First-principles data

Compound & Symmetry & Case & Method & Result \\
\hline
Ra$_3$Pa$_2$O$_7$ & No. 139 & - & hybrid DFT (HSE06) & calculated lowest direct bandgap 0.73 eV \\
Ca$_2$RhPd & No. 123 & - & DFT (r2SCAN) & optical absorption per unit volume of a small spherical particle in water between 400 and 700 nm 36 μm²/μm³; optical absorption per unit volume of a small spherical particle in water between 700 and 1350 nm 5.1 μm²/μm³ \\
Rb$_3$La$_2$NpTe$_6$ & No. 12 & - & r2SCAN+rVV10 & Bader partial charge averaged over Rb sites 0.78 e; Bader partial charge averaged over La sites 1.76 e; Bader partial charge averaged over Np sites 1.70 e; Bader partial charge averaged over Te sites -1.26 e \\
ZnIn8Sn2 & C2/m & 119Sn Mössbauer spectrum & DFT (r2SCAN) & isomer shift at Sn nuclei (CaSnO$_3$ or SnO$_2$ standard) 2.74 mm/s; Sn quadrupole splitting -0.50 mm/s; zz component of the Sn electric-field-gradient tensor in its principal axis system 5.57 ×10²¹ V/m²; η$_Q$(Sn) 0.71 \\
Cs$_2$HfCl$_4$F$_2$ & No. 12 & - & r2SCAN+SOC & VB spin splitting 0.00 meV; spin-splitting parameter α of the valence band 0.00 eV Å; conduction band spin-splitting energy 0.00 meV; conduction-band spin-splitting constant α 0.00 eV Å \\
La$_2$YNi$_2$ & No. 127 & - & DFT (r2SCAN) & shortest Ni–Ni distance 2.67 Å; first-neighbor distance r(La–Ni) 3.01 Å; first-neighbor distance r(Y–Ni) 3.09 Å \\
KHgRuBr6 & P312 & - & r2SCAN+rVV10 & θ$_{CW}$ -15 K \\
Ca$_2$Pd$_2$Cu & No. 43 & - & DFT (r2SCAN) & unscreened Drude plasma energy 3.54 eV; lowest unscreened intraband plasma energy over electric-field directions 2.99 eV; ħω of the lowest plasmon 9.29 eV; LSPR quality factor −ε′/ε″ (λ = 633 nm) 0.26; absorptance averaged over the solar spectrum in the opaque limit 42 %; VLT (10 nm film) 38 % \\